Calculated properties

Task: estimate the HSEsol result for a (10-10)-oriented MgCuAs surface in P6_3mc, #186 (thickness t = 7.1 Å).
Answer: conduction band minimum below the vacuum level 4.10 eV

Task: estimate the PBEsol result for a (100)-oriented Li2BaGeO4 surface in I-42m, #121 (thickness t = 8.1 Å).
Answer: conduction band minimum below the vacuum level 3.00 eV

Task: estimate the PBEsol+D3(BJ) result for a freestanding sheet of Ga2TeS in C2/m, #12 (1 monolayer).
Answer: conduction band minimum below the vacuum level 4.24 eV

Task: estimate the MS2 result for a (010)-oriented RbBeCl3 surface in Cmc2_1, #36 (thickness t = 13.7 Å).
Answer: conduction band minimum below the vacuum level 1.21 eV